Formula	Symmetry	System	Method	E$_{form}$ [eV/atom]	measured
Ru$_{3}$Ga$_{2}$Ge$_{3}$	P$\bar{4}$n2, No. 118	-	DFT (r2SCAN)	-0.36	-
Sc3Cu4Ge2	P-62m	no spin	DFT (r2SCAN)	-0.56	-
Na$_{2}$(N$_{3}$)I	P2$_{1}$/c, No. 14	-	DFT (r2SCAN)	-0.56	-
CaMgAlF$_{7}$	Imma, No. 74	-	DFT (r2SCAN)	-3.94	-
Cu3TaSe2S2	P-4m2	-	DFT (PBE)	-0.58	-
Tl$_{2}$O	P$\bar{3}$m1, No. 164	-	vdW-DF-cx	-0.60	Tl2O (R-3m): formation enthalpy = -175 kJ/mol, or -0.605 eV/atom (298 K)
Th3P4-type Pa$_{3}$As$_{4}$	-	-	DFT (r2SCAN)	-1.18	-
Ra$_{2}$SrWO$_{6}$	I4/m, No. 87	-	DFT (PBEsol)	-2.77	-
PaPtSi	P3m1, No. 156	-	DFT (r2SCAN)	-1.06	-
NpReB4	Cmmm	no spin	DFT (r2SCAN)	-0.41	-
TlV$_{5}$Se$_{8}$	Cm, No. 8	-	DFT (r2SCAN)	-0.95	-
LiVN$_{2}$	Cc, No. 9	-	DFT (r2SCAN)	-0.98	-
LiSrP	P$\bar{6}$2m, No. 189	-	DFT (PBE)	-0.98	-
RhAs$_{2}$	P2$_{1}$/c, No. 14	-	DFT (PBE)	-0.50	-
AgScSe$_{2}$	P$\bar{3}$m1, No. 164	-	hybrid DFT (HSE06)	-1.28	-
HfMoSb4	Cm	-	DFT (PBE)	-0.20	-
K$_{2}$MgF$_{4}$	I4/mmm, No. 139	-	r2SCAN0	-3.46	-
TaPd2	Immm	-	DFT (PBE)	-0.46	-
K4Mn3H2S6	C2	-	DFT (r2SCAN)	-1.12	-
MnSiF$_{6}$	P6$_{3}$/m, No. 176	-	r2SCAN+U	-3.26	-
SmAsS	Pnma, No. 62	-	r2SCAN+rVV10	-1.86	-
LuMg$_{3}$	P$\bar{4}$m2, No. 115	-	DFT (r2SCAN)	-0.02	-
Cr$_{2}$F$_{9}$	P1, No. 1	-	r2SCANh	-2.46	-
Na$_{2}$SrP$_{4}$O$_{12}$	P4/nbm, No. 125	-	DFT (r2SCAN)	-2.57	-
NaSeCN	Pnma, No. 62	-	DFT (PBE)	-0.24	-
Pa$_{2}$AsSe	R$\bar{3}$m, No. 166	-	DFT (r2SCAN)	-1.27	-
NaCdIn$_{2}$Sn	P4/nmm, No. 129	-	DFT (r2SCAN)	-0.14	-
RbLa$_{2}$CuS$_{6}$	C2/c, No. 15	-	r2SCAN+rVV10	-1.61	-
TaNiGa	F-43m	-	DFT (PBE)	-0.34	-
CdPdO3	R-3	-	DFT (r2SCAN)	-0.81	-
EuO(OH)	Pmn21	-	DFT (r2SCAN)	-2.38	-
NaNiRuF$_{6}$	P312, No. 149	-	r2SCAN+rVV10	-2.23	-